DFT results

crystal & space group & system & theory & remark & ionization potential [eV] \\
\hline
WMo$_{2}$S$_{5}$Te & Cm, no. 8 & two-dimensional structure, 2 layers & r2SCAN meta-GGA & doubtful & 4.53 \\
La$_{2}$AuP$_{2}$O & C2/m, no. 12 & (110) facet, 4.0 Å film & r²SCAN+D3(BJ) & - & 4.20 \\
(100) Al$_2$GaInP$_4$ surface & I-42m & 8.4 Å slab & HSE06 hybrid DFT & - & 5.77 \\
BiSeBr & - & sheet & r2SCAN meta-GGA & doubtful & 6.82 \\
CuGaTe2 & P3m1 & (11-20) surface, 6.4 Å film & HSE06 hybrid DFT & doubtful: this k-mesh is coarse for a metal & 5.43 \\
InGaSeTe & - & sheet & WC & doubtful & 4.86 \\
K$_{2}$GeF$_{6}$ & Fm-3m, no. 225 & (110) facet, 11.6 Å film & HSE06 hybrid DFT & - & 10.19 \\
AlVO$_{4}$ & Cmcm, no. 63 & (110) facet, 9.1 Å film & DFT (PBEsol) & - & 7.77 \\
RbK2NbO4(100) surface & #121 & 8.9-Å-thick slab & r2SCAN meta-GGA & - & 5.37 \\
NaLiTe & P4/nmm, no. 129 & (100) facet, 11.2 Å film & WC & - & 4.65 \\
BaCaPb & P4/nmm & (100) surface, 10.5 Å film & N12-SX & - & 2.40 \\
Mo$_{4}$S$_{5}$Se$_{2}$Te & - & chlorine on the selenium site ($\mathrm{Cl_{Se}}$) (site 2 of 2) in a sheet, 1 in 8 & HSE06 hybrid DFT & doubtful & 4.81 \\